Calculated properties

crystal, space group, case, method, result
KNa2CdH5, Immm, -, PBEsol, lowest q = 0 optical phonon frequency ν_opt (minus sign if imaginary) 65.72 cm⁻¹; mean high-frequency relative permittivity 4.341; long-wavelength index of refraction (isotropic average) 2.083
Tl₃Pd₂, #164, (101̄0) plane strained biaxially by -0.8%, PBEsol, lowest q = 0 optical phonon frequency ν_opt (minus sign if imaginary) 59.97 cm⁻¹
Al₃Ga₂O₈, #12, (010) plane strained biaxially by +1%, SevenNet-0 (machine-learned potential), lowest q = 0 optical phonon frequency ν_opt (minus sign if imaginary) 143.0 cm⁻¹
Zr3Co, Cmcm, -, PBEsol, lowest q = 0 optical phonon frequency ν_opt (minus sign if imaginary) 82.57 cm⁻¹
ZrScN₂, #123, uniaxial strain ε = -0.5% along [110], HISS, lowest q = 0 optical phonon frequency ν_opt (minus sign if imaginary) 256.8 cm⁻¹
AlGa₂ZnCa, #119, "+3% biaxial strain in (001), no Poisson relaxation", HSE06, lowest q = 0 optical phonon frequency ν_opt (minus sign if imaginary) 76.65 cm⁻¹
Ti2MoS5Se, P3m1, -, rVV10, lowest q = 0 optical phonon frequency ν_opt (minus sign if imaginary) 29.61 cm⁻¹
Ag₃CrTe₄, #215, -, r2SCAN, lowest q = 0 optical phonon frequency ν_opt (minus sign if imaginary) 26.68 cm⁻¹
CoNbSi, #189, -, PBEsol, lowest q = 0 optical phonon frequency ν_opt (minus sign if imaginary) 108.8 cm⁻¹
BiAg₃, #59, -, PBEsol, lowest q = 0 optical phonon frequency ν_opt (minus sign if imaginary) 40.95 cm⁻¹
CuAgHgSnS4, I-4, -, BEEF-vdW, lowest q = 0 optical phonon frequency ν_opt (minus sign if imaginary) 32.05 cm⁻¹
ZnCo₄Nb₃, #166, using the Cr₃Co₄Zn cell parameters, PBEsol, lowest q = 0 optical phonon frequency ν_opt (minus sign if imaginary) 66.74 cm⁻¹